hydroxylated m-HfO2(-111) (2.3 terminal OH/nm², 2.3 bridging OH/nm²), reaction O-[C3H9Si]* + HfCl4 → O-HfCl3* + [C3H9Si]Cl at a full inhibitor layer of (dimethylamino)trimethylsilane (bound by SiMe3(NMe2) + H* → SiC3H9* + C2H7N; 3.1 per nm²), less one molecule per cell,, 1.31 nm² periodic slab, gas held at 10 Pa | transition-state theory on r²SCAN+rVV10 (remark: not checked against measurements; the reference layer relaxed to a lower form; with estimated vibrations) | log10 of the net rate per site in s⁻¹, ignoring competing reactions (150 °C): -4.7 | log10 of the net rate per site in s⁻¹, ignoring competing reactions (250 °C): -1.3 | log10 of the net rate per site in s⁻¹, ignoring competing reactions (350 °C): 1.0